r2SCAN shifted to the HSE06 gap gives TlBaO2Br [Cmcm] a refractive index at 589 nm for light polarized along a of 2.01, an index of refraction along b at a wavelength of 589 nm of 2.22 and an index of refraction along c at a wavelength of 589 nm of 1.98.
DFT (r2SCAN) predicts that cubic TiTaMnFe [F-43m] (remark: metallic, and in good metals electrons carry most of the heat) has a B/G of 1.91, a speed of longitudinal sound waves of 6.10 km s⁻¹, a transverse speed of sound of 3.39 km s⁻¹, an average sound velocity of 3.77 km s⁻¹, a Debye temperature θD of 473 K and a κ_min of 1.3 W/m·K.
DFT (r2SCAN) gives orthorhombic Nb3RhN [Cmcm] an ε1 at 633 nm of -0.27 and an optical dielectric constant (imaginary part, 633 nm) of 27.
DFT (r2SCAN) predicts that Ni5Ge [C2/m] has a ΔHf of -0.1 eV atom⁻¹.